| Crystal | Space group | System | Functional | Remark | Result |
|---|---|---|---|---|---|
| ZnO | P63mc | Frank–Shockley partial, Burgers vector 1/6⟨2-203⟩, line along ⟨11-20⟩, fault plane (0001), lowest core structure found, dipole array with cores 13 Å apart | HSE06 on r2SCAN geometries | not checked against measurements | total energy per unit length of dislocation line, E_core + E_el + E_SF, O/Zn core average 1.226 eV/Å |
| Ti | P6_3/mmc, No. 194 | ⟨a⟩-type edge dislocation on the prismatic plane, b = (1/3)⟨11-20⟩, u = [0001], gliding on (1-100), periodic array of dipoles, d_core–core = 23 Å | RPBE on PBEsol geometries | not checked against measurements | dislocation line energy (core + elastic) 0.689 eV/Å |